| Compound | Space group | Case | Functional | Average DOS within approximately ±0.4 eV of the Fermi level [states/eV per atom] |
|---|---|---|---|---|
| Zn4WHf | F-43m, #216 | neutral Zn vacancy defect (Vac_Zn), 24 atoms per supercell | r2SCAN | 0.626 |